Computed values

r²SCAN gives the (0001) surface of Pd3AuBi6Sb2 in R-3 (7.9 Å film) a mean NN distance of 2.862 Å, a slab thickness between the outermost nuclei of 6.230 Å and a minimum nearest-neighbour distance of 2.827 Å.
LDA gives a carbon substitutional on nitrogen (C_N) in hexagonal Ba₃FeN₃ in P6₃/m (1 in 12) (remark: doubtful: it includes the strain energy of another functional's geometry) an energy of substitution of 3.03 eV.
HISS predicts that Y6Te3Se2 in C2/m has a density of states N(E) averaged over approximately EF ± 0.4 eV of 0.453 states/eV per atom.
HSEsol gives a (110) film of TiCo2Si (about 8 Å thick, with Ni for the outermost Co) a calculated electronic band gap of 0.00 eV.
GGA-PBEsol predicts that monoclinic HfNiSiGe in Pm has an atomic volume of 14.8 Å^3/atom.
HSE gives the (010) surface plane of monoclinic LaMoO₄ in C2/c (11.4 Å film) a conduction band minimum below the vacuum level of 2.91 eV.
r²SCAN+rVV10 predicts that Bi substituting for Al in B2 RhAl in Pm-3m (1 in 16) has a density of states N(E) averaged over approximately EF ± 0.4 eV of 0.467 states/eV per atom.
LDA gives a selenium substitutional on oxygen (Se_O) (next to 1 Mg and 3 Ti) in pseudobrookite-type magnesium dititanate (1 in 30) (remark: doubtful: it includes the strain energy of another functional's geometry) an energy of substitution of 6.35 eV.
OFR2 gives hexagonal Nb₃Te₄ in P6₃/m (remark: doubtful: it includes the strain energy of another functional's geometry) a formation enthalpy of -0.53 eV/atom.
rVV10 gives an iron substitutional on antimony (Fe_Sb) (site 2 of 4) in rhombohedral Sb₄Te₃ in R-3m (1 in 32) (remark: doubtful: the moment doesn't fit the electron count, so bands are partly filled on this k-mesh) a total magnetization of the cell of 4.026 μ_B and a maximum local spin moment of 3.198 μ_B.
GGA-PBEsol gives BaAgI3 in C2/m a lowest Γ-point phonon frequency excluding acoustic modes (imaginary reported as negative) of 23.67 cm^-1.
r²SCAN+rVV10 gives an isolated sheet of Sn₃CuO₄ a density of states N(E) averaged over approximately EF ± 0.4 eV of 0.120 states/eV per atom.
HSE gives Cs2Na4CuAgO4 in Cmmm a formation enthalpy of -1.02 eV/atom.
HSE03 gives the (110) surface plane of tetragonal FePt₄Zn in P4/mmm (7.7 Å film) a density of states N(E) averaged over approximately EF ± 0.2 eV of 0.404 states/eV per atom, a spin polarisation of the electronic states near the Fermi level of -6.29 % and a maximum local spin moment of 3.732 μ_B.
r²SCAN gives the (100) surface plane of tetragonal Ba₂CrO₃F in P4/nmm (7.9 Å film) a calculated electronic band gap of 1.20 eV.
MACE-MPA-0 (machine-learned potential) gives a lead substitutional on tin (Pb_Sn) (site 2 of 2) in rhombohedral MgGeSn₂O₆ in R3 (1 in 8) an energy of substitution of 0.60 eV.
MACE-MPA-0 (machine-learned potential) predicts that CsRbAg6Te2S2 in Cm has an atomic volume of 35.6 Å^3/atom.
r²SCAN+D3(BJ) predicts that the (110) surface of YAg8 in I4/mmm (12.4 Å film) (remark: doubtful: it includes the strain energy of another functional's geometry) has an E_surf of 1.25 J/m^2.
GGA-PBEsol predicts that a gold substitutional on platinum (Au_Pt) in orthorhombic Mg₂PtPd in Cmmm (25% Au) has a density of states N(E) averaged over approximately EF ± 0.4 eV of 0.258 states/eV per atom.
HSE gives orthorhombic Rb₂VAs₂ in Ibam a calculated maximum bandgap in the neighbourhood of the Fermi energy of 0.751 eV, a calculated HOMO-LUMO energy gap ΔEHL of 0.751 eV and a maximum local spin moment of 1.759 μ_B.
HSE gives tetragonal HfSc₅Ru₄Ni₂ in I4/mmm an atomic volume of 16.2 Å^3/atom.
HSE gives a thin (001)-oriented layer of Pt₂Cu (about 11 Å thick, with Ni for the outermost Pt) a density of states N(E) averaged over approximately EF ± 0.2 eV of 0.346 states/eV per atom, a spin polarisation of the electronic states near the Fermi level of -6.33 % and a maximum local spin moment of 1.008 μ_B.
HSE gives the neutral cadmium vacancy (V_Cd) (next to 2 S and 2 Te) in tetragonal ordered CdS₀.₂₅Te₀.₇₅ in P-4m2 (32-atom cell, from the pure elements) (remark: doubtful: it includes the strain energy of another functional's geometry) a defect formation enthalpy ΔHf of 3.80 eV.
r²SCAN predicts that hexagonal Ta₄SnC₂As in P-6m2 has a lattice parameter a of 3.298 Å and a length of lattice vector c of 12.69 Å.